Simulation summary

CdSe0.371S0.629 (space group F-43m, no. 216), random alloy
functional: r2SCAN+rVV10
formation energy: -0.76 eV per atom

Mg2In2Se5 (space group P-3m1, no. 164), Se-on-In antisite defect
functional: r2SCAN+rVV10 with HSE06 band edges
unpaired electrons (charge +1): 0.00
unpaired electrons (charge 0): 1
unpaired electrons (charge -1): 0.00